DFT results

| Crystal | System | Theory | Remark | Result |
|---|---|---|---|---|
| AlMe2Cl adsorbed on β-Si3N4(0001) with 6.0 NH2 and 6.0 NH per nm² | associative (non-dissociative) adsorption at 0.67 nm⁻² | rev-vdW-DF2//r2SCAN+rVV10 | not checked against measurements; counts from the monomer, though the vapour can be largely dimers | ΔE_ads (negative means binding) -1.60 eV |
| Al(NMe2)3 adsorbed on α-cristobalite SiO2(101) with 4.9 single silanols per nm² | associative (non-dissociative) adsorption at 0.61 nm⁻² | ωB97M-V//r2SCAN+rVV10 | the same calculation in r2SCAN+rVV10 missed its lab check; counts from the monomer, though the vapour can be largely dimers; at best metastable, as a reacted form is lower in r2SCAN+rVV10 | ΔE_ads (negative means binding) -1.48 eV |
| HF adsorbed on amorphous Al2O3 with 7.2 F per nm² | coverage 0.90 per nm², intact | RPBE-D3//r2SCAN+rVV10 | not checked against measurements; one small patch, and a learned potential made the glass; the surface is metastable, as it has a lower form; at best metastable, as a reacted form is lower in r2SCAN+rVV10; a bond of the surface opens | ΔE_ads (negative means binding) -0.79 eV |
| TiBr4 adsorbed on bare NiAl(110) | coverage 1.08 per nm², intact | r2SCAN+rVV10 | this method missed its lab check | ΔE_ads (negative means binding) -1.89 eV |
| SiMe3Cl adsorbed on chlorinated rutile TiO2(110), with 2.6 terminal Cl and 2.6 bridging Cl per nm² | coverage 0.87 per nm², intact | ωB97M-V//r2SCAN+rVV10 | not checked against measurements; depends on the slab's thickness | ΔE_ads (negative means binding) -0.89 eV |
| EtSH adsorbed on Si(100)-(2×1), with one Cl on each dimer atom | associative (non-dissociative) adsorption at 0.85 nm⁻² | ωB97M-V//r2SCAN+rVV10 | not checked against measurements | ΔE_ads (negative means binding) -0.28 eV |
| SiMe3Cl adsorbed on Co(0001), with a full layer of H in fcc hollows | associative (non-dissociative) adsorption at 1.19 nm⁻² | rev-vdW-DF2 | not checked against measurements | ΔE_ads (negative means binding) -0.37 eV |
| SiH3(NiPr2) adsorbed on bare TiN(100) | coverage 0.86 per nm², intact | rev-vdW-DF2 | the same calculation in r2SCAN+rVV10 missed its lab check | ΔE_ads (negative means binding) -1.35 eV |
| aniline adsorbed on Ru(0001), with a full layer of H in fcc hollows | coverage 0.99 per nm², intact | r2SCAN+rVV10 | not checked against measurements | ΔE_ads (negative means binding) -0.82 eV |
| SiCl₄ on the (111) face of fluorinated bixbyite Y₂O₃ with 3.1 bridging F/nm² | associative (non-dissociative) adsorption at 0.52 nm⁻² | RPA+rSE@PBEsol//r2SCAN+rVV10 | not checked against measurements; at best metastable, as a reacted form is lower in r2SCAN+rVV10 | ΔE_ads (negative means binding) -1.63 eV |
| WF₆ adsorption complex on clean Rh(111) | associative (non-dissociative) adsorption at 1.01 nm⁻² | r2SCAN+rVV10 | this method missed its lab check | ΔE_ads (negative means binding) -0.76 eV |
| HF adsorbed on fluorinated monoclinic ZrO2(-111), with 18.0 F per nm² | coverage 0.75 per nm², intact | r2SCAN+rVV10 | not checked against measurements; the surface is metastable, as it has a lower form | ΔE_ads (negative means binding) -0.78 eV |
| Al(CH₃)Cl₂* on Mo(111) | - | RPBE//rev-vdW-DF2 | the same calculation in rev-vdW-DF2 missed its lab check | binding energy to the surface (negative if bound) -2.43 eV; energy of formation from Al(s), CH₄(g), HCl(g) and H₂(g) -3.85 eV |
| GaCl₃ on am-HfO₂ with a surface OH concentration of 6.7×10¹⁴ cm⁻² | associative (non-dissociative) adsorption at 0.84 nm⁻² | HSE06-D3//r2SCAN+rVV10 | not checked against measurements; one small patch, and a learned potential made the glass; counts from the monomer, though the vapour can be largely dimers; a bond of the surface opens | ΔE_ads (negative means binding) -2.53 eV |
| hexafluoroacetylacetone (enol) adsorbed on Ir(111), with a quarter layer of O in fcc hollows (2×2) | associative (non-dissociative) adsorption at 0.98 nm⁻² | rev-vdW-DF2 | not checked against measurements; a bond of the surface opens | ΔE_ads (negative means binding) -1.37 eV |
| clean GaN(101̄0) with adsorbed CF₄ | associative (non-dissociative) adsorption at 1.01 nm⁻² | RPBE-D3//r2SCAN+rVV10 | not checked against measurements | ΔE_ads (negative means binding) -0.15 eV |
| Si₃H₈ adsorbate on Ru/Si-terminated RuSi(110) in the CsCl structure | - | RPBE//rev-vdW-DF2 | the same calculation in rev-vdW-DF2 missed its lab check; an adsorbate has partly split | binding energy to the surface (negative if bound) -2.36 eV; E_f (vs. SiH₄(g), H₂(g)) -2.15 eV |
| SiO/C54-TiSi₂(111) (Si-terminated) | - | RPBE//rev-vdW-DF2 | the same calculation in rev-vdW-DF2 missed its lab check | binding energy to the surface (negative if bound) -1.71 eV; formation energy taking H₂O(g), SiH₄(g) and H₂(g) as reference states -0.36 eV |
| CH₃NH₂ adsorbed on δ-Ni₂Si(100) (b < a < c setting) with Ni termination | - | rev-vdW-DF2 | this method missed its lab check | binding energy to the surface (negative if bound) -1.43 eV; formation energy taking CH₄(g), NH₃(g) and H₂(g) as reference states -0.40 eV |
| I adatom on Si-terminated NiSi₂(111) | - | rev-vdW-DF2 | this method missed its lab check | binding energy to the surface (negative if bound) -2.51 eV; E_f (vs. HI(g), H₂(g)) -1.39 eV |
| Si₂H₆ adsorbed on a clean amorphous InGaZnO₄ surface | associative (non-dissociative) adsorption at 0.86 nm⁻² | HSE06-D3//r2SCAN+rVV10 | not checked against measurements; one small patch, and a learned potential made the glass; at best metastable, as a reacted form is lower in r2SCAN+rVV10 | ΔE_ads (negative means binding) -1.01 eV |
| CO adsorbed on the ScSi (010) face terminated by scandium and silicon (c axis shortest, b axis longest) | - | optB88-vdW//rev-vdW-DF2 | the same calculation in rev-vdW-DF2 missed its lab check; the program warned about an electronic state | binding energy to the surface (negative if bound) -1.69 eV; formation energy taking CH₄(g), H₂O(g) and H₂(g) as reference states 0.94 eV |
| SiCl2 adsorbed on Si-terminated tetragonal MoSi2(112) precovered with 7.3 N per nm² | 1.24 nm² cell | r2SCAN+rVV10//rev-vdW-DF2 | the same calculation in rev-vdW-DF2 missed its lab check on clean surfaces; the surface itself rearranges; the layer has a lower arrangement that the search missed; may include a further rebuilding of the surface | binding energy to the surface (negative if bound) -2.09 eV; weakening of adsorption relative to the clean surface (positive if weaker) 0.42 eV |
| CF₂/OH:4H-SiC(0001), with each top-layer Si bonded to a single OH | associative (non-dissociative) adsorption at 1.02 nm⁻² | HSE06-D3//r2SCAN+rVV10 | not checked against measurements; an idealized termination; at best metastable, as a reacted form is lower in r2SCAN+rVV10 | ΔE_ads (negative means binding) -0.27 eV |
| HfI₄ on H-terminated diamond(100)-(2×1), one H per dimer atom | associative (non-dissociative) adsorption at 0.99 nm⁻² | rev-vdW-DF2//r2SCAN+rVV10 | not checked against measurements | ΔE_ads (negative means binding) -0.47 eV |
| Al(C₂H₅)₂F/RhAl(110) with mixed Al/Rh termination | - | rev-vdW-DF2 | this method missed its lab check | binding energy to the surface (negative if bound) -1.90 eV; energy of formation from Al(s), CH₄(g), HF(g) and H₂(g) -0.39 eV |
| AlCl₃ adsorption complex on clean Cu(111) | associative (non-dissociative) adsorption at 1.14 nm⁻² | r2SCAN+rVV10 | this method missed its lab check; counts from the monomer, though the vapour can be largely dimers | ΔE_ads (negative means binding) -1.62 eV |